First-principles data

| crystal | space group | case | theory | remark | result | observed |
|---|---|---|---|---|---|---|
| AgSbSeS | No. 160 | - | PET-OMAD-S (machine-learned potential) | - | incompressibility 69 GPa | - |
| MnNiSn | No. 216 | - | WC | - | N(E) within ~0.2 eV of E_F 0.551 states/eV per atom; Fermi-surface average of v_F 4.806 10⁵ m/s; spin polarization around the Fermi energy 12.37 %; maximum local spin moment 3.163 μB | - |
| Zr2NbFe2 | No. 71 | - | BEEF-vdW | - | N(E) within ~0.2 eV of E_F 1.051 states/eV per atom | - |
| HgZn4S2Se3 | No. 160 | -2.4% biaxial strain parallel to (10-10) | TASK | - | calculated minimum direct band gap 1.949 eV | - |
| Al2SiO5 | No. 63 | - | DFT-PBEsol | - | conduction-band effective mass 0.40 m0 | - |
| GaPbIO6 | P312 | - | r²SCAN+rVV10 | - | hole effective mass (harmonic mean over directions) 0.630 m0 | - |
| C7H11NO5 | P-1 | +2% uniaxial strain along [010], other dimensions held | DFT-r2SCAN | - | calculated minimum direct band gap 3.027 eV | - |
| cubic K2ReCl6 | - | under uniaxial strain of -1.5% in the [001] direction | DFT-HSE06 | not the ground state | maximum local spin moment 2.612 μB; strain energy 0.333 meV/atom; uniaxial stress σ (positive in tension) -0.217 GPa | unstrained K2ReCl6 (Fm-3m): ordered moment = 2.6 μB (for Re, neutron diffraction) |